Simulation summary

## Nb2MoRu9 (No. 164)
WC results
remark: doubtful: it includes the strain energy of another functional's geometry
energy of mixing from NbRu3 and MoRu3 in the Pm-3m structure: -1.398 meV/atom